DFT results

With r2SCAN+rVV10, we obtain for the (10-14) surface of SrCaS2 (space group R-3m) an E_surf of 0.59 J/m^2.
Calculations on the (011) surface of HfB2O5 (space group P21/c) with r2SCAN yield an E_surf of 1.13 J/m^2.
Calculations on the (010) surface of Ca7CuZn8O16 (space group Pmn21) with PBEsol yield an E_surf of 1.12 J/m^2.
With r2SCAN, we obtain for the (110) surface of AgScHfSe4 (space group P4122) an E_surf of 0.47 J/m^2.
With r2SCAN, we obtain for the (2-1-13) surface of LiZr₂N₃ (lithium zirconium nitride) (space group P3₁12, #151) an E_surf of 1.42 J/m^2.
Calculations on the (0001) surface of Os₂Re₆HfScHo₂ (space group P3m1, #156) with r2SCAN yield an E_surf of 2.51 J/m^2.
Calculations on the (110) surface of BeAlCrO₄ (beryllium aluminum chromium oxide) (space group P4₁22, #91) with r2SCAN yield an E_surf of 1.68 J/m^2.
With r2SCAN, we obtain for the (01-12) surface of Ca3MgZrO6 (space group R-3c) an E_surf of 1.11 J/m^2.
With r2SCAN+rVV10, we obtain for the (111) surface of MgCaTeSe (space group P2₁/m, #11) an E_surf of 0.46 J/m^2.
With r2SCAN, we obtain for the (131) surface of CaLaGe3 (space group Cmcm) an E_surf of 0.68 J/m^2.
Calculations on the (011) surface of Cs2HgCl4 (space group Pnma) with r2SCAN+rVV10 yield an E_surf of 0.22 J/m^2.
With r2SCAN, we obtain for the (102) surface of CuBO2 (space group I-42d) an E_surf of 0.42 J/m^2.
With r2SCAN, we obtain for the (230) surface of CdIn2GeN4 (space group Pmn21) an E_surf of 1.50 J/m^2.
With r2SCAN, we obtain for the (11-21) surface of Sc₅Pt₉Si₇ (scandium platinum silicide) (space group P-6, #174) an E_surf of 1.77 J/m^2.
Calculations on the (100) surface of In₂ZnSe₂S₂ (space group F-43m, #216) with r2SCAN yield an E_surf of 0.36 J/m^2.
Calculations on the (101) surface of Li2C2 (space group Cmce) with r2SCAN yield an E_surf of 0.52 J/m^2.
Calculations on the (001) surface of ordered Ba₀.₅Sr₀.₅Zr₀.₅Ti₀.₅N₂ (space group P4mm, #99) with r2SCAN yield an E_surf of 0.63 J/m^2.
Calculations on the (112) surface of ordered Hf₀.₇₅Zr₀.₂₅O₂ (space group I-42m, #121) with r2SCAN yield an E_surf of 1.35 J/m^2.
With r2SCAN+rVV10, we obtain for the (100) surface of Ba₄SiN₄ (space group P-43n, #218) (remark: may be polar) an E_surf of 0.69 J/m^2.
Calculations on the (211) surface of Zr₃Sn intermetallic (space group Pm-3m, #221) with r2SCAN yield an E_surf of 1.66 J/m^2.
With r2SCAN, we obtain for the (120) surface of AgBi2CuCl8 (space group P2/c) an E_surf of 0.12 J/m^2.
With r2SCAN, we obtain for the (001) surface of tetragonal CrB (space group I4₁/amd, #141) an E_surf of 2.98 J/m^2.
With r2SCAN+rVV10, we obtain for the (110) surface of InGaAs2 (space group Pmn21) an E_surf of 0.62 J/m^2.
With r2SCAN, we obtain for the (11-1) surface of Ca₄TeO₇ (space group P2₁, #4) an E_surf of 1.17 J/m^2.